First-principles data

tetragonal yttrium disilicide
functional: HSEsol
D(E) averaged from about 0.4 eV below to about 0.4 eV above EF: 0.328 states/eV per atom